DFT results

According to LAK on r²SCAN geometries, an In atom (bonded to 5 O; 2.99 Å from the defect) at interstitial H (charge -1; as H on metal; nearest metals Ga at 1.7 Å, In at 1.9 Å, In at 3.0 Å, Ga at 3.0 Å and In at 3.2 Å) in In-Ga-Zn oxide (amorphous, 2:1:2 metal atomic ratio) (remark: such values missed their lab check, which had only other elements; a learned potential made the glass; usually not the lowest form at this charge) has a QCC C_Q for In-115 of 162 MHz.
At the ωB97M-V/SMD//B3LYP-D4 with no outer waters level, the [CuF(H2O)5]⁺ cation in water (octahedral structure, 2S + 1 = 2) shows a HOMO level of -10.780 eV, an energy of the lowest unoccupied molecular orbital (which may be diffuse) of -0.503 eV, a continuum solvation energy of -352.8 kJ mol⁻¹ and a dipole moment about the center of mass of 8.16 D.